Calculated properties

HSE06 run on Zn4SeS3 [No. 215], Bi_S defect, ordered alloy (remark: this charge state isn't settled) finished: shortest Bi–Zn bond length, q = 0 = 2.60 Å, off-center distance of the Bi dopant, charge state 0 = 0.03 Å, shortest Bi–Zn bond length, q = -1 = 2.53 Å, off-center distance of the Bi dopant, charge state -1 = 0.01 Å